Simulation summary

| crystal | system | method | remark | result |
|---|---|---|---|---|
| a-InGaO (In:Ga = 1:2) | O atom (bonded to 1 In and 2 Ga; 2.88 Å from the defect) at interstitial H (charge -1; as H on metal; nearest metals Ga at 1.5 Å, In at 3.0 Å, In at 3.0 Å, Ga at 3.1 Å and Ga at 3.2 Å) | DFT-r2SCAN | not checked against measurements; a learned potential made the glass; usually not the lowest form at this charge; without the cell's charged background, about 0.2 eV higher per unit of positive charge; with the core hole its sign may differ | initial-state O 1s binding-energy shift (relative to its element's mean in the defect-free film) 0.52 eV; initial-state O 1s binding-energy shift (relative to the same atom without the defect) 0.11 eV |
| amorphous In-Ga-Zn oxide (In:Ga:Zn = 1:3:2) | O atom (bonded to 3 Ga and 1 Zn; 2.52 Å from the defect) at an O vacancy holding one H (charge +1; as H on metal; the missing O was bonded to 3 Ga and 1 Zn; nearest metals Ga at 1.8 Å, Ga at 2.2 Å, Ga at 2.3 Å, Zn at 2.3 Å and Ga at 2.9 Å) | DFT-r2SCAN | not checked against measurements; a learned potential made the glass; without the cell's charged background, about 0.2 eV higher per unit of positive charge; with the core hole its sign may differ | initial-state O 1s binding-energy shift (relative to its element's mean in the defect-free film) 0.31 eV; initial-state O 1s binding-energy shift (relative to the same atom without the defect) 0.37 eV |
| low-density amorphous structure of InGaZnO4 at 4.75 grams per cubic centimetre | O atom (bonded to 1 In, 1 Ga and 1 Zn; 3.60 Å from the defect) at interstitial H (charge -1; as a hydroxyl; nearest metals Zn at 2.6 Å, In at 2.8 Å, In at 2.8 Å, Zn at 2.9 Å and Zn at 3.1 Å) | DFT-r2SCAN | not checked against measurements; a learned potential made the glass; it may ionize in a larger cell; metals trap two of the electrons, and in HSE06 such forms are almost never as stable as charge +1; without the cell's charged background, about 0.2 eV higher per unit of positive charge; with the core hole its sign may differ | initial-state O 1s binding-energy shift (relative to its element's mean in the defect-free film) -0.31 eV; initial-state O 1s binding-energy shift (relative to the same atom without the defect) -0.01 eV |
| a-InZnO (In:Zn = 1:1) | O atom (bonded to 4 Zn; 2.42 Å from the defect) at interstitial H (charge -1; as H on metal; nearest metals In at 1.8 Å, Zn at 1.9 Å, In at 2.5 Å, In at 2.8 Å and Zn at 2.8 Å) | DFT-r2SCAN | not checked against measurements; a learned potential made the glass; usually not the lowest form at this charge; without the cell's charged background, about 0.2 eV higher per unit of positive charge; with the core hole its sign may differ | initial-state O 1s binding-energy shift (relative to its element's mean in the defect-free film) -0.07 eV; initial-state O 1s binding-energy shift (relative to the same atom without the defect) 0.17 eV |
| amorphous In-Ga oxide (In:Ga = 2:1) | O atom (bonded to 3 In and 1 Ga; 3.59 Å from the defect) at an O vacancy (charge +2; the missing O was bonded to 1 In and 2 Ga; nearest metals Ga at 2.3 Å, Ga at 2.4 Å, In at 2.4 Å, Ga at 3.1 Å and Ga at 3.1 Å) | DFT-r2SCAN | not checked against measurements; a learned potential made the glass; the structure isn't a minimum in HSE06; includes a lasting rearrangement of the glass; without the cell's charged background, about 0.2 eV higher per unit of positive charge; with the core hole its sign may differ | initial-state O 1s binding-energy shift (relative to its element's mean in the defect-free film) 0.58 eV; initial-state O 1s binding-energy shift (relative to the same atom without the defect) 0.00 eV |
| amorphous form of Ga2O3 | O atom (neighbours Ga at 1.82 Å (which has 4 O), Ga at 1.88 Å (5 O), Ga at 1.97 Å (6 O)), defect-free, quenched sample 2 | DFT-r2SCAN | not checked against measurements; a learned potential made the glass | initial-state O 1s binding-energy shift (relative to its element's mean in the defect-free film) 0.14 eV |
| amorphous form of In2O3 | O atom (bonded to 3 In; 3.81 Å from the defect) at an O vacancy holding one H (charge +1; as H on metal; the missing O was bonded to 4 In; nearest metals In at 2.0 Å, In at 2.5 Å, In at 2.6 Å, In at 3.0 Å and In at 3.7 Å) | DFT-r2SCAN | not checked against measurements; a learned potential made the glass; without the cell's charged background, about 0.2 eV higher per unit of positive charge; with the core hole its sign may differ | initial-state O 1s binding-energy shift (relative to its element's mean in the defect-free film) 0.14 eV; initial-state O 1s binding-energy shift (relative to the same atom without the defect) 0.07 eV |
| amorphous In-Ga-Zn oxide (In:Ga:Zn = 3:1:2) | O atom (bonded to 2 In and 2 Zn; 2.98 Å from the defect) at interstitial H (charge -1; as H on metal; nearest metals In at 1.8 Å, In at 2.0 Å, In at 2.8 Å, In at 3.0 Å and In at 3.4 Å) | DFT-r2SCAN | not checked against measurements; a learned potential made the glass; usually not the lowest form at this charge; includes a lasting rearrangement of the glass; without the cell's charged background, about 0.2 eV higher per unit of positive charge; with the core hole its sign may differ | initial-state O 1s binding-energy shift (relative to its element's mean in the defect-free film) 0.14 eV; initial-state O 1s binding-energy shift (relative to the same atom without the defect) 0.07 eV |